{"compound": "Sn2Si5C", "space_group": "Cmm2", "method": "PBEsol", "compression modulus [GPa]": 87}
{"compound": "rock-salt ZrC", "space_group": "Fm-3m", "observed": "bulk modulus 206 GPa (298 K)", "method": "PBEsol", "compression modulus [GPa]": 237}